Computed values

Q: What does r2SCAN+rVV10 give for Rb4U3PuS12 (Im-3m)?
A: The nearest neighbours (U–S) is 2.54 Å, the nearest neighbours (Pu–S) is 2.65 Å and the nearest neighbours (Rb–S) is 3.67 Å.

Task: estimate the r2SCAN result for Cd2OS (Cmc21).
Answer: shear modulus 15.9 GPa, Young's modulus 44.7 GPa, Poisson ratio 0.41, density 5.96 g/cm³, hydrostatic bulk modulus 77.2 GPa and universal anisotropy index 2.6

Task: estimate the r2SCAN result for La5In2Sn2 (Cmce).
Answer: mean Bader basin volume (La) 27.3 Å³, mean Bader basin volume (In) 44.3 Å³ and mean Bader basin volume (Sn) 39.8 Å³

Q: What does r2SCAN give for Mn2Al5Ge5 (Cmcm)?
A: The volume is 16.4 Å³/atom.

Task: estimate the r2SCAN result for LaRh6Ga12 (R-3m).
Answer: colour CIELAB (L*) 76, colour CIELAB (a*) 0.00, colour CIELAB (b*) 2 and colour CIELAB (C*) 2

Task: estimate the r2SCAN+U result for AcFePoO6 (P-31c).
Answer: mean spins with what they induce (Fe) 5 μB

Task: estimate the r2SCAN result for Ni3Al2B2 (Cmmm).
Answer: interband ε2 (0.5 eV) 24, interband ε2 (0.75 eV) 26, interband ε2 (1 eV) 20, interband ε2 (1.25 eV) 18, interband ε2 (1.5 eV) 16 and interband ε2 (2 eV) 11

Task: estimate the r2SCAN result for V2Ni5Ir2 (P-1).
Answer: width of hyperbolic range 0.00 eV and mean interband ε2 from 800 to 2500 nm 70

Q: What does r2SCAN give for Sc2GaAl3 (Fmmm)?
A: The permittivity at 633 nm (ε1) is -0.22 and the permittivity at 633 nm (ε2) is 20.

Q: What does r2SCAN give for Y3Ru2 (P63/m)?
A: The colour CIELAB (L*) is 79, the colour CIELAB (a*) is 2, the colour CIELAB (b*) is -2 and the colour CIELAB (C*) is 3.

Task: estimate the r2SCAN shifted to the HSE06 gap result for Rb4Nd3ErO8 (R-3m).
Answer: refractive index at 589 nm (across c) 1.91 and refractive index at 589 nm (along c) 1.83

Task: estimate the r2SCAN result for LaNiIn5 (P4/mmm).
Answer: volume 23.7 Å³/atom

Q: What does r2SCAN+rVV10 give for PrAl3Br12 (P3121)?
A: The electron density of states mass is 17 m_e, the effective density of conduction states at 300 K is 1.7e+21 per cm³, the distance to the next conduction band is 0.00 eV, the hole density of states mass is 14 m_e, the effective density of valence states at 300 K is 1.3e+21 per cm³ and the distance to the next valence band is 0.00 eV.

Task: estimate the r2SCAN+rVV10 result for OsOBrCl (Imm2).
Answer: electrons per atom (filled shells, Cl 3p) 5.3 and band centre from the valence band top (filled shells, Cl 3p) -4.47 eV

Q: What does r2SCAN give for La12YAl3 (P4/mmm)?
A: The electrons per atom (filled shells, Al 3p) is 2.1 and the band centre from the Fermi level (filled shells, Al 3p) is -1.19 eV.

Task: estimate the r2SCAN result for CaCu4Sn2 (I4/mcm).
Answer: formation energy -0.22 eV/atom